1. Si-I, complex of an interstitial carbon atom and germanium on a lattice site, charge +1, spin 1/2, about Cs symmetry, nucleus: Si with 4 Si at 2.34 to 2.36 Å, 3.31 Å from the atom with the most spin, mean of 2 alike: hybrid DFT (HSE06) (remark: sensitive to the k-mesh) atomic spin population (Voronoi partitioning) 0.036 electrons, N_s↑ − N_s↓ in the atom's PAW sphere 0.003 electrons, l = 1 component of the spin population in the atom's PAW sphere 0.015 electrons, N_d↑ − N_d↓ in the atom's PAW sphere 0.001 electrons